First-principles data

PET-OMat-S (machine-learned potential) run on CoPt₂Ni [Cmmm, #65] finished: minimum optical phonon frequency ω_min at the Γ point (imaginary modes negative) = 42.69 cm⁻¹
GGA-PBE run on Cd2SSe [Pmn21] finished: minimum optical phonon frequency ω_min at the Γ point (imaginary modes negative) = 38.60 cm⁻¹
SevenNet-0 (machine-learned potential) run on TiSn3Te8 [R-3m] finished: minimum optical phonon frequency ω_min at the Γ point (imaginary modes negative) = 19.65 cm⁻¹
GGA-PBEsol run on wurtzite ZnSe [P63mc] finished: minimum optical phonon frequency ω_min at the Γ point (imaginary modes negative) = 51.45 cm⁻¹